compound	symmetry	case	functional	remark	result	experiment
CaInGe	C2/m, No. 12	keeping the SrInGe lattice	r2SCAN meta-GGA	-	density of states N(E) averaged over approximately EF ± 0.2 eV 0.248 states/eV per atom; Drude plasma energy ħω_p averaged over directions 3.337 eV; ρ × λ (directional average) 33.82 10⁻¹⁶ Ω m²	-
TaWS₂Se₂	P3m1, No. 156	-	HSEsol	-	density of states N(E) averaged over approximately EF ± 0.2 eV 0.350 states/eV per atom	-
L12 FePd₃	-	-	MS-PBEl	-	density of states N(E) averaged over approximately EF ± 0.2 eV 0.706 states/eV per atom; average Fermi velocity 3.706 10⁵ m/s; electron spin polarization in an energy window around EF -43.15 %; largest local magnetic moment (spin contribution) 3.446 Bohr magnetons	ordered moment 3.1 μB (Cu3Au type, for Fe, atomically ordered, neutron diffraction)
SrScAl₂	Amm2, No. 38	-	DFT (PBEsol)	-	ΔEf -0.17 eV per atom	-
CsAgS	P6̄m2, No. 187	-	MS0	-	conduction-band effective mass 0.14 m0	-
CaIn₂PbIBr₅	P1, No. 1	-	DFT (PBEsol)	-	ΔEf -1.18 eV per atom	-
V₂ZrS₅Te	P3m1, No. 156	-	r2SCAN+D3(BJ)	without LO-TO splitting	highest phonon wavenumber at q = 0 (without LO–TO splitting) 394 cm-1	-
ScY₂N₃	Immm, No. 71	-	PET-OMat-S (machine-learned potential)	-	ΔEf -1.80 eV per atom	-